Calculations on SiTe$_4$V$_4$ in Pbam with r2SCAN+rVV10 yield a 3d orbital population per V atom (occupied states) of 4.0, a band center ε_3d − E$_F$ of occupied V states of -1.84 eV, a 3p orbital population per Si atom (occupied states) of 3.0, a 5s orbital population per Te atom (occupied states) of 1.8, a band center ε_5s − E$_F$ of occupied Te states of -11.37 eV and a 5p orbital population per Te atom (occupied states) of 4.3.